The (01-18) surface of Ba3SrO4 (R-3m) was studied in DFT (r2SCAN), where its ionisation energy equals 3.30 eV.
The (100) surface of Co4SnS8 (F-43m) (no spin) was studied in DFT (r2SCAN), where its ionisation energy equals 5.66 eV.
Within DFT (r2SCAN), a (1 1 -1) slab of Ca1 O4 Re1 (P21/c) is found to have an ionisation energy of 4.64 eV.
Within DFT (r2SCAN), a (1 1 0) slab of Ge1 N1 O1 Rb1 (Ima2) is found to have an ionisation energy of 3.25 eV.
Within DFT (r2SCAN), a (0 1 0) slab of B2O3-II is found to have an ionisation energy of 8.26 eV.
The (01-12) surface of CuCrO2 (R-3m) was studied in r2SCAN+U, where its ionisation energy equals 4.57 eV.
Within r2SCAN+rVV10, a (0 1 0) slab of N4 Si1 Sn1 Zn2 (Pc) is found to have an ionisation energy of 5.15 eV.
Within r2SCAN+rVV10, a (2 1 1) slab of O3 Ra1 Ti1 (Pm-3m) is found to have an ionisation energy of 5.86 eV.